When Fe<sub>3</sub>(SO<sub>4</sub>)<sub>4</sub>·2H<sub>2</sub>O [P2<sub>1</sub>/c] is calculated with r2SCAN+U, the DOS effective mass m<sub>d</sub>* of the conduction band is 28 m₀, the effective density of states for electrons at T = 300 K is 3.7e+21 cm⁻³, the splitting between the lowest CB and the next like-spin CB is 0.00 eV, the density of states effective mass of holes is 22 m₀, the N<sub>v</sub> at 300 K is 2.6e+21 cm⁻³ and the ΔE to next VB (same spin) is 0.00 eV.
When potassium dinitramide (KN<sub>3</sub>O<sub>4</sub>) [P2<sub>1</sub>/c] is calculated with HSE, the calculated energy gap is 4.51 eV.
When Nb<sub>3</sub>Te<sub>2</sub> [P2<sub>1</sub>/m] is calculated with r²SCAN, the ħω_p is 2.61 eV, the root mean square (RMS) electron velocity on the Fermi surface is 3.26 ×10⁵ m/s, the resistivity–mean free path product (ρλ) is 25.8 ×10⁻¹⁶ Ω m², the smallest principal plasma frequency is 1.96 eV, the max. plasma freq. is 3.21 eV and the resistivity × MFP along the best axis is 17.5 ×10⁻¹⁶ Ω m².
We ran r2SCAN+U on BaFe4Sb2O12 [I4/m] and found that its DOS effective mass m<sub>d</sub>* of the conduction band is 9.9 m₀, its effective density of states for electrons at T = 300 K is 7.8e+20 cm⁻³, its splitting between the lowest CB and the next like-spin CB is 0.03 eV, its effective mass of holes is 5.6 m₀, its density of states effective mass of holes is 5.0 m₀ and its N<sub>v</sub> at 300 K is 2.8e+20 cm⁻³.
When nickel metavanadate (NiV<sub>2</sub>O<sub>6</sub>) [C2/c] is calculated with r2SCAN+U, the C11 is 121 GPa, the C12 is 53.2 GPa, the C13 is 51.6 GPa, the C22 is 100 GPa, the C23 is 43.6 GPa and the C33 is 125 GPa.
We ran r²SCAN on YAg<sub>2</sub>SnS<sub>4</sub> [I-4m2] and found that its cell volume per atom is 21.2 A^3/atom.
When Rb<sub>2</sub>KBi<sub>2</sub>Cl<sub>9</sub> [P321] is calculated with r2SCAN+rVV10 shifted to the HSE06 gap, the static refractive index n(0) is 1.86, the ε<sub>∞</sub> is 3.47, the real part of the complex refractive index at 589 nm is 1.93, the long-wavelength birefringence is 0.002, the Δn at 589 nm is 0.005 and the Abbe no. is 18.
We ran r2SCAN+U+rVV10 on NH4FeBr3 [P1] and found that its largest sphere-integrated spin magnetic moment is 3.61 μ_B.
We ran r²SCAN on Rh<sub>3</sub>Sb<sub>2</sub>Te<sub>2</sub> [P2<sub>1</sub>/c] and found that its ħω_p is 2.34 eV, its root mean square (RMS) electron velocity on the Fermi surface is 3.33 ×10⁵ m/s, its resistivity–mean free path product (ρλ) is 32.4 ×10⁻¹⁶ Ω m², its smallest principal plasma frequency is 1.78 eV, its max. plasma freq. is 2.79 eV and its resistivity × MFP along the best axis is 23.0 ×10⁻¹⁶ Ω m².
When C<sub>12</sub>H<sub>15</sub>NO<sub>6</sub> [P2<sub>1</sub>] is calculated with r2SCAN+rVV10, the effective hole mass parallel to b is 19 m₀ and the effective mass of holes in a direction inclined at 9° to [101] is 41 m₀.
When La8IrAs3Te4 [R-3m] is calculated with r2SCAN+rVV10, the cell volume per atom is 31.4 A^3/atom.
We ran r2SCAN+SOC on Cs4V2S7 [C2/m] and found that its SOC-induced valence-band spin splitting is 0.00 meV, its α (VB spin splitting) is 0.00 eV Å, its magnitude of the conduction-band spin splitting is 0.00 meV and its spin-splitting coefficient α<sub>CB</sub> is 0.00 eV Å.
When La<sub>6</sub>P<sub>5</sub>F [C2/m] is calculated with r2SCAN+rVV10 (remark: metallic, and in good metals electrons carry most of the heat), the Pugh ratio (K/G) is 1.69, the compressional wave velocity is 4.93 km s⁻¹, the shear-wave speed c<sub>s</sub> is 2.83 km s⁻¹, the average acoustic velocity is 3.15 km s⁻¹, the Debye temp. is 315 K and the minimum lattice contribution to the thermal conductivity is 0.67 W m-1 K-1.
When FeNiPt4 [Cmmm] is calculated with r²SCAN, the normalized volume derivative of the magnetic moment, (V/M)(dM/dV) is 0.45 and the inverse volume compressibility is 241 GPa.
When Cs<sub>2</sub>KCrH<sub>6</sub> [Fm-3m] is calculated with r²SCAN, the C11 is 39.6 GPa, the C12 is 13.6 GPa and the C44 is 15.7 GPa.
We ran r²SCAN on C14 YOs2 [P63/mmc] and found that its real part of the dielectric function at 633 nm is -3.8 and its ε″(633 nm) is 36.
We ran r2SCAN+rVV10 on La<sub>2</sub>PI<sub>2</sub> [P-3m1] and found that its Bader volume averaged over La sites is 23.4 Å³, its Bader volume averaged over P sites is 33.0 Å³ and its Bader volume averaged over I sites is 48.0 Å³.
When C<sub>24</sub>H<sub>38</sub>N<sub>6</sub>O<sub>4</sub>P<sub>2</sub>PdS<sub>4</sub> [P-1] is calculated with r2SCAN+rVV10 shifted to the HSE06 gap, the refractive index at 589 nm at 49° to the c axis is 1.62, the RI at 589 nm (vibration direction 31° from a) is 1.86 and the refractive index at 589 nm at 42° to the c axis is 2.03.
When La<sub>2</sub>MnPd<sub>3</sub>Ge<sub>4</sub> [P-4m2] is calculated with r²SCAN, the ħω_p is 3.76 eV, the root mean square (RMS) electron velocity on the Fermi surface is 5.01 ×10⁵ m/s, the resistivity–mean free path product (ρλ) is 18.8 ×10⁻¹⁶ Ω m², the smallest principal plasma frequency is 1.43 eV, the max. plasma freq. is 4.50 eV and the resistivity × MFP along the best axis is 13.5 ×10⁻¹⁶ Ω m².
We ran r²SCAN on Ag2PtCl2F4 [C2/m] and found that its enthalpy of formation is -1.17 eV atom⁻¹.
We ran r²SCAN on Ti<sub>3</sub>SiCN [P-3m1] and found that its lightness (L*) is 78, its a* coordinate in CIELAB color space is 1, its CIELAB yellow-blue coordinate b* is 4 and its chroma (C*<sub>ab</sub>) is 4.
We ran r2SCAN+rVV10 on C<sub>8</sub>H<sub>9</sub>NS [P2<sub>1</sub>/c] and found that its electron mass in a direction 2° away from the perpendicular to the b–c plane is 4.2 m₀, its effective electron mass in the b direction is 20 m₀ and its effective mass m<sub>n</sub>* for electrons 2° away from the c axis is 23 m₀.
When La3Mg2In [Cmmm] is calculated with r²SCAN, the calculated energy gap is 0.00 eV.
When Ni<sub>14</sub>AlSi [P4/mmm] is calculated with r²SCAN, the density of electronic states at ε<sub>F</sub> is 1.17 per eV per atom.